{"compound": "Ta2ZrV2N5", "space_group": "#156", "system": "in the unit cell of Ta2NbV2N5", "method": "r2SCAN", "phonon-limited basal-plane resistivity at 300 K [μΩ·cm]": 21.17, "c-axis ρe-ph at 300 K [μΩ·cm]": 162.5, "electron-phonon coupling strength λ": 0.302, "electron mean free path at 300 K [nm]": 15.35}
{"compound": "HfZrTa2V4Ge4", "space_group": "I4mm", "method": "vdW-DF3-opt2", "density of states within about 0.4 eV of the Fermi energy [states/eV per atom]": 0.492}
{"compound": "Sn2Ta3SbO12", "space_group": "#1", "method": "PBEsol", "bulk modulus [GPa]": 112}
{"compound": "MgCu2SnTe4", "space_group": "I-42m", "method": "PET-OMat-S (machine-learned potential)", "bulk modulus [GPa]": 43}